Compound	Space group	lab value	Functional	Remark	Result
monoclinic Ba2SrPbTe3S	#6	-	r²SCAN	-	ρ_calc 5.389 g/cm^3; mean nearest-neighbour (NN) spacing 3.170 angstrom; lattice parameter a 8.257 angstrom; b-axis length 4.682 angstrom; lattice constant c 8.345 angstrom; ∠(a, c) of the conventional cell 110.0 degrees
orthorhombic CaCu2O3	#65	-	r²SCAN	-	ρ_calc 5.034 g/cm^3; mean nearest-neighbour (NN) spacing 1.991 angstrom; lattice parameter a 3.876 angstrom; b-axis length 11.34 angstrom; lattice constant c 3.230 angstrom; average Ca-site bond length (8 nearest neighbors) 2.499 angstrom
cubic Ba2NiSeO6	#225	-	GGA-PBEsol	not the ground state	ρ_calc 6.854 g/cm^3; mean nearest-neighbour (NN) spacing 2.078 angstrom; lattice parameter a 7.898 angstrom; average Ni-site bond length (6 nearest neighbors) 2.075 angstrom
monoclinic Li3SbSe3S	#8	-	HSE	-	ρ_calc 3.501 g/cm^3; mean nearest-neighbour (NN) spacing 2.436 angstrom; lattice parameter a 8.308 angstrom; b-axis length 8.337 angstrom; lattice constant c 6.980 angstrom; ∠(a, c) of the conventional cell 126.1 degrees
orthorhombic ordered Ba2Sb0.75P0.25	#38	-	r²SCAN	-	ρ_calc 4.965 g/cm^3; mean nearest-neighbour (NN) spacing 3.458 angstrom; lattice parameter a 7.319 angstrom; b-axis length 7.311 angstrom; lattice constant c 18.69 angstrom; average distance from Sb to its 9 nearest neighbors 3.676 angstrom
monoclinic BaSn2S3	#15	BaSn2S3 (monoclinic): density 4.88 g/cm³ (calculated from X-ray cell)	r²SCAN	-	ρ_calc 4.043 g/cm^3; mean nearest-neighbour (NN) spacing 2.654 angstrom; lattice parameter a 6.255 angstrom; b-axis length 13.35 angstrom; lattice constant c 9.335 angstrom; ∠(a, c) of the conventional cell 97.10 degrees
HgF2	P3m1	-	r2SCAN+rVV10	-	ρ_calc 9.553 g/cm^3; mean nearest-neighbour (NN) spacing 2.324 angstrom; lattice parameter a 3.725 angstrom; lattice constant c 10.35 angstrom; average F-site bond length (3 nearest neighbors) 2.327 angstrom
hexagonal LaZn3	#194	-	r²SCAN	-	ρ_calc 6.574 g/cm^3; mean nearest-neighbour (NN) spacing 2.781 angstrom; lattice parameter a 6.753 angstrom; lattice constant c 4.286 angstrom; average Zn-site bond length (6 nearest neighbors) 2.669 angstrom
Mo4W3Al	Pmmm	-	r²SCAN	-	ρ_calc 12.80 g/cm^3; mean nearest-neighbour (NN) spacing 2.699 angstrom; lattice parameter a 3.171 angstrom; b-axis length 4.444 angstrom; lattice constant c 8.860 angstrom; average first-shell bond length around the Mo site 2.877 angstrom
tetragonal MgBeHg2Te4	#121	-	r²SCAN	-	ρ_calc 6.258 g/cm^3; mean nearest-neighbour (NN) spacing 2.605 angstrom; lattice parameter a 6.352 angstrom; lattice constant c 12.43 angstrom; average first-shell bond length around the Te site 2.471 angstrom
orthorhombic Nb3Ta2Mo	#38	-	r²SCAN	-	ρ_calc 11.62 g/cm^3; mean nearest-neighbour (NN) spacing 2.803 angstrom; lattice parameter a 4.610 angstrom; b-axis length 4.633 angstrom; lattice constant c 9.861 angstrom; average Ta-site bond length (8 nearest neighbors) 2.849 angstrom
ZnAg3	Pm-3m	-	r²SCAN	-	ρ_calc 9.790 g/cm^3; mean nearest-neighbour (NN) spacing 2.857 angstrom; lattice parameter a 4.041 angstrom; average Zn-site bond length (12 nearest neighbors) 2.857 angstrom